First-principles data

r²SCAN gives a Hg-on-Ga substitution (Hg_Ga) (5-fold site) in orthorhombic Ga3Zn4Ba2Ge [C222, no. 21] (1 out of 9) a D(E) averaged from about 0.4 eV below to about 0.4 eV above E_F of 0.421 states/eV per atom.
optB86b-vdW predicts that monoclinic Bi3SeS3 [P2_1/m, no. 11] has a D(E) averaged from about 0.4 eV below to about 0.4 eV above E_F of 0.285 states/eV per atom.
r²SCAN predicts that the (110) surface of Hf2Pd2Au [Cmcm] (9.3 Å film) has a mean NN distance of 2.669 Å, a film thickness t from the outermost nuclear positions of 8.321 Å and a shortest interatomic distance d_min of 2.554 Å.
vdW-DF3-opt1 predicts that Zr2TiZn3 [P4/mmm] has a D(E) averaged from about 0.2 eV below to about 0.2 eV above E_F of 0.359 states/eV per atom.
r²SCAN+D3(BJ) gives a neutral I vacancy defect (Vac_I) (site 1 of 3) in trigonal Y2H2BrI3 [P3m1, no. 156] (supercell size: 32 atoms) an average outward relaxation of the first-neighbor shell around the defect of -0.049 Å and a greatest distance moved by any host atom of 0.101 Å.
DFT-LDA predicts that a film with its surfaces parallel to the (100) planes of Sn3PdBa (approximately 10 Å thick, with Ni on the outermost Pd sites) has a work function of 3.9 eV.
Experimentally, bulk AlAgS2 (chalcopyrite, I-42d) has a band gap of 3.13 eV. r²SCAN+D4 predicts that a (100)-oriented orthorhombic AlAgS2 surface [Pna2_1, no. 33] (film thickness 16.4 Å) has a computed electronic band gap of 2.3 eV.
HSE predicts that the (101) surface of SrRhGa [P4/nmm] (7.5 Å film) has a work function of 3.5 eV.
r²SCAN predicts that an Ir-on-Nb substitution (Ir_Nb) in cubic NbAlSr2O6 [Fm-3m, no. 225] (1 out of 4) has an energy of substitution of 8.7 eV.
MS0 gives orthorhombic Al6RhIr5 [Cmmm, no. 65] a D(E) averaged from about 0.4 eV below to about 0.4 eV above E_F of 0.309 states/eV per atom.
r²SCAN+rVV10 gives monoclinic ordered Sc3AsSe0.5S1.5 [C2, no. 5] (remark: doubtful: it includes the strain energy of another functional's geometry) an E_form of -2.0 eV/atom.
Experiment gives BaAl2O4 (P63) a density of 3.99 g/cm³. r²SCAN predicts that BaAl2O4 [Ama2] has a cell parameter a of 8.805 Å, a unit-cell edge length b of 9.125 Å, a c of 5.171 Å, a density of 4.081 g/cc, a mean NN distance of 1.893 Å and an average distance from Ba to its 8 nearest neighbors of 2.886 Å.
GGA-PBEsol gives the (010) surface of IrCu [C2/m] (8.0 Å film) an E_surf of 2.4 J/m².
r²SCAN predicts that trigonal Al3AgCo [P3m1, no. 156] has a D(E) averaged from about 0.4 eV below to about 0.4 eV above E_F of 0.293 states/eV per atom.
GGA-PBEsol predicts that Hg substituting for Al in beta1-Cu3Al [Fm-3m] (1 in 8) has a D(E) averaged from about 0.4 eV below to about 0.4 eV above E_F of 0.272 states/eV per atom.
GGA-PBEsol predicts that orthorhombic Al4AuPdY2 [Amm2, no. 38] has a V/N of 19 Å3/atom.